hexagonal Cr6SbSe5 in P-62m
functional: PBEsol+DMFT at 600 K with a fixed double counting, paramagnetic
band gap of the paramagnetic state from DMFT: 0.0 eV
largest equal-time local moment along one axis in DMFT: 4.08 μ_B
largest screened local moment along one axis from paramagnetic DMFT: 3.94 μ_B

monoclinic ZrO7N2 in C2/c
functional: r²SCAN+rVV10
ρ: 2.89 g/cm3
E_hull (compound itself excluded from the hull): 48 meV per atom
cohesion energy: 4.82 eV atom⁻¹

tetragonal Mn4SiTe2 in I4/mmm
functional: r²SCAN+rVV10
largest site-resolved magnetic moment: 3.95 μ_B
magnetization: 0.00 T

hexagonal Laves phase Fe2Ta
functional: DFT (r2SCAN)
largest site-resolved magnetic moment: 2.55 μ_B
magnetization: 1.24 T
absolute DOS spin polarization at EF: 36 %
energy change from FM to the most stable non-FM ordering: 43 meV per magnetic atom

triclinic Nb2Zn2Te5 in P1
functional: r²SCAN+rVV10
ρ: 6.63 g/cm3
E_hull (compound itself excluded from the hull): 64 meV per atom
total DOS at the Fermi energy: 0.17 per eV per atom

hexagonal Mo2InN3 in P-6m2
functional: DFT (r2SCAN)
ρ: 8.17 g/cm3
cohesion energy: 5.13 eV atom⁻¹
total DOS at the Fermi energy: 0.19 per eV per atom

monoclinic NbTa2O8 in C2/m, Li_i center
functional: DFT (r2SCAN)
lattice volume expansion due to a single lithium interstitial: 0.6 Å³
net cell magnetic moment change ΔM for one added Li atom: 0.00 μ_B

monoclinic CuBiBaF7 in P2/c
functional: DFT (r2SCAN)
largest site-resolved magnetic moment: 0.76 μ_B
magnetization: 0.00 T
energy change from FM to the most stable non-FM ordering: -16 meV per magnetic atom

cubic TeO3 in Fd-3m
functional: DFT (r2SCAN)
B0: 127 GPa

tetragonal LaF in P42/mmc
functional: DFT (r2SCAN)
ρ: 5.48 g/cm3
cohesion energy: 5.32 eV atom⁻¹
total DOS at the Fermi energy: 0.639 per eV per atom

tetragonal MoCo2LiN4 in I-42m
functional: DFT (r2SCAN)
formation enthalpy: -0.23 eV atom⁻¹

trigonal Ni6HgO7 in P-3m1
functional: r²SCAN+U
ρ: 7.82 g/cm3
E_hull (compound itself excluded from the hull): 18 meV per atom

hexagonal Ca3SiO5 in P63mc
functional: diffusion Monte Carlo on cohesion (with LDA's fixed nodes, against r²SCAN)
DMC correction to the cohesive energy: -0.05 eV atom⁻¹

cubic ordered CsSn0.5Ge0.5Cl3 (3 1 1) surface in Fm-3m
functional: DFT (r2SCAN)
specific surface energy: 0.11 J/m2

orthorhombic Sn3Ta13 in Pmmm
functional: DFT (r2SCAN)
magnetization M: 0.00 Bohr magnetons per atom

Sc2GeSb2S8 in C2/m, (100) surface
functional: r²SCAN+rVV10
specific surface energy: 0.26 J/m2

monoclinic CuZr2Si in P21/m
functional: DFT (r2SCAN)
average volume per atom: 17.9 A^3/atom

monoclinic InFeMg3N4 in Pc
functional: DFT (r2SCAN)
average volume per atom: 12.9 A^3/atom

InGe3N3 in P21/m
functional: DFT (r2SCAN)
average volume per atom: 15.7 A^3/atom

Sr2NiO4 in Fd-3m, (311) surface
functional: DFT (r2SCAN)
remark: perhaps lowered by a distortion
specific surface energy: 0.35 J/m2

In2SiTe5 in C2
functional: r²SCAN+rVV10
magnetization M: 0.00 Bohr magnetons per atom

orthorhombic RuCoNiO4 in Imma
functional: r²SCAN+U
average volume per atom: 10.8 A^3/atom

tetragonal MoAgCsS4 in P4/n
functional: r²SCAN+rVV10
average volume per atom: 27.5 A^3/atom

monoclinic MoF6·H2O in C2
functional: hybrid DFT (HSE06)
calculated lowest direct bandgap: 4.64 eV

monoclinic HfLaO in P21/m
functional: DFT (r2SCAN)
magnetization M: 0.00 Bohr magnetons per atom

orthorhombic Cr2PdRb2Te4 in Fmmm
functional: r²SCAN+rVV10
largest site-resolved magnetic moment: 3.53 μ_B
magnetization: 0.00 T
energy change from FM to the most stable non-FM ordering: -66 meV per magnetic atom

monoclinic NiGeRuO5 in Cc
functional: r²SCAN+U
calculated lowest direct bandgap: 0.46 eV

monoclinic TiYO3 in Cc
functional: r²SCAN+U
shear elastic modulus: 58 GPa
Young's modulus of elasticity: 154 GPa

triclinic PtMgF5 in P1
functional: DFT (r2SCAN)
formation enthalpy: -2.32 eV atom⁻¹

triclinic Cr5C2Se in P1
functional: DFT (r2SCAN)
ρ: 6.04 g/cm3
E_hull (compound itself excluded from the hull): 128 meV per atom
cohesion energy: 4.45 eV atom⁻¹
total DOS at the Fermi energy: 0.40 per eV per atom

cubic Fe2Sc3 in P4132
functional: DFT (r2SCAN)
formation enthalpy: 0.08 eV atom⁻¹

rhombohedral perovskite CuLaO3, start: r²SCAN
functional: G0W0 from r²SCAN
QP gap Eg from r2SCAN-based G0W0: 1.16 eV
G0W0/r2SCAN lowest spin-allowed direct bandgap: 1.64 eV
exchange splitting of the conduction band minimum from G0W0 on top of r2SCAN: 0.00 eV
energy separation between the spin-up and spin-down valence band maxima in single-shot GW starting from r2SCAN: 0.00 eV